[PBEsol on r2SCAN+rVV10 geometries] freestanding Hf₀.₅Zr₀.₅O₂ membrane with (010) faces and 6 cation layers, derived from the polar oIII polymorph (Pca2_1), clean slab, biaxial strain of -1.5%, polar axis along c, alternating Hf/Zr layers (remark: not checked against measurements): surface energy (mean of both faces, relative to the equally strained crystal) = 1.88 J/m2, energy relative to the bulk monoclinic (P21/c) phase without strain = 575.0 meV per cation, energy of the equally strained crystal that it was cut from relative to the bulk monoclinic (P21/c) phase without strain = 71.2 meV per cation, magnitude of the difference between its faces' vacuum levels = 0.00 eV
[PBEsol] Ru (space group P6₃/mmc, hexagonal), (011̄9) surface plane, miscut from (0001), without reconstruction (remark: not checked against measurements): surface energy = 3.31 J/m2
[r2SCAN+rVV10] freestanding ZrO₂ membrane with (100) faces and 6 cation layers, derived from the polar oIII polymorph (Pca2_1), polar along c, each face carrying 1 HCl per 26 Å² surface cell (remark: not checked against measurements): surface energy (mean of both faces, relative to the crystal and free HCl at 0 K) = 0.69 J/m2, energy relative to the bulk monoclinic (P21/c) phase and free HCl at 0 K = 219.6 meV per cation, energy of the crystal that it was cut from relative to the bulk monoclinic (P21/c) phase = 34.8 meV per cation, energy change from the bare film (per HCl taken up, negative if favorable) = -1.728 eV
[one-shot HSE06 on r2SCAN+rVV10 orbitals and geometries] freestanding HfO₂ membrane with (110) faces and 8 cation layers, derived from the polar oIII polymorph (Pca2_1), polar along c, each face carrying 1 HCl per 36 Å² surface cell (remark: not checked against measurements): surface energy (mean of both faces, relative to the crystal and free HCl at 0 K) = 0.51 J/m2, energy relative to the bulk monoclinic (P21/c) phase and free HCl at 0 K = 217.8 meV per cation, energy of the crystal that it was cut from relative to the bulk monoclinic (P21/c) phase = 71.9 meV per cation, energy change from the bare film (per HCl taken up, negative if favorable) = -2.640 eV
[r2SCAN+rVV10//rev-vdW-DF2] NbAl₃ (space group I4/mmm, tetragonal), (213) surface plane, outer planes as cut: Al/Nb/Al/Al at depths of 0.0/0.4/0.7/1.1 Å, axes: 3.8 × 3.8 × 8.6 Å (remark: not checked against measurements): surface energy (at mid-range chemical potentials) = 2.41 J/m2
[HSE06 on r2SCAN+rVV10 geometries] free-standing (100) film of 4 cation layers cut from body-centred tetragonal (P42/mnm) AlN, indexing cell: 5.3 × 5.3 × 3.1 Å, adsorbates: none (remark: not checked against measurements): surface energy (mean of both faces) = 1.66 J/m2, energy relative to the bulk wurtzite (P63mc) phase = 488.9 meV per cation, energy of the crystal that it was cut from relative to the bulk wurtzite (P63mc) phase = 66.8 meV per cation, magnitude of the difference between its faces' vacuum levels = 0.00 eV
[PBEsol on r2SCAN+rVV10 geometries] a free-standing (10-10) film of 6 cation layers cut from wurtzite (P63mc) ZnO, at +2% biaxial strain, bare (remark: not checked against measurements): surface energy (mean of both faces, relative to the equally strained crystal) = 0.91 J/m2, energy relative to the bulk wurtzite (P63mc) phase without strain = 174.6 meV per cation, energy of the equally strained crystal that it was cut from relative to the bulk wurtzite (P63mc) phase without strain = 9.0 meV per cation, magnitude of the difference between its faces' vacuum levels = 0.01 eV
[LDA on r2SCAN+rVV10 geometries] free-standing (110)-cut slab of CaF₂-type CeO₂ (Fm-3m) containing 8 cation planes, 6 H₂O adsorbed on each surface per 42 Å² cell (remark: the same calculation in r2SCAN+rVV10 missed its lab check): surface energy (mean of both faces, relative to the crystal and free H2O at 0 K) = -1.41 J/m2, energy change from the bare film (per H2O taken up, negative if favorable) = -1.191 eV
[r2SCAN+rVV10] (210) slab in vacuum with 26 cation layers cleaved from bulk rock-salt MgO (space group Fm-3m), adsorbate-free (remark: not checked against measurements): surface energy (mean of both faces) = 2.06 J/m2, energy relative to the bulk rock salt (Fm-3m) phase = 193.9 meV per cation, magnitude of the difference between its faces' vacuum levels = 0.00 eV
[r2SCAN+rVV10//rev-vdW-DF2] RuAl (space group Pm3̄m, cubic), (110) surface plane (remark: not checked against measurements): surface energy = 2.73 J/m2
[one-shot HSE06 on r2SCAN+rVV10 orbitals and geometries] free-standing (11-20) film of 3 cation layers cut from hexagonal (P-3m1) La2O3, indexing cell: 3.9 × 3.9 × 6.1 Å, adsorbates: none (remark: not checked against measurements): surface energy (mean of both faces) = 1.02 J/m2, energy relative to the bulk hexagonal (P-3m1) phase = 880.5 meV per cation
[rev-vdW-DF2] Ni₂Si (space group Pnma, orthorhombic), (011) surface plane, outer planes as cut: Ni2/Si2/Si2/Ni2 at depths of 0.0/0.2/1.1/1.2 Å, axes: 5.0 × 3.7 × 7.0 Å (remark: not checked against measurements): surface energy (at mid-range chemical potentials) = 2.27 J/m2, surface energy (Si-poor limit) = 2.44 J/m2, surface energy (Si-rich limit) = 2.10 J/m2